Simulation summary

Q: What does GGA-PBEsol give for Re_6 on fully CH3-terminated Si(111) (one CH3 on each top Si atom) (minimum-energy configuration found, non-reacted with the surface) (remark: the same calculation in r2SCAN+rVV10 missed its lab check; rests on an intact structure that is metastable against reacting with the surface)?
A: The per-atom dissociation energy of the supported cluster into isolated adatoms is 5.12 eV, the single-atom removal energy, referenced to an isolated adatom on the surface is 8.57 eV, the energy required to break up into separate 4- and 2-atom clusters on the surface is 9.91 eV and the energy required to break up into separate 3- and 3-atom clusters on the surface is 10.87 eV.

Q: What does r2SCAN+rVV10 give for a supported Rh_6 cluster on NH2- and NH-covered β-Si3N4(10-10) (4.5 and 4.5 per nm², respectively) (minimum-energy configuration found, non-reacted with the surface) (remark: this method missed its lab check; an atom lies within the surface; may include a change of the surface itself)?
A: The per-atom dissociation energy of the supported cluster into isolated adatoms is 1.56 eV.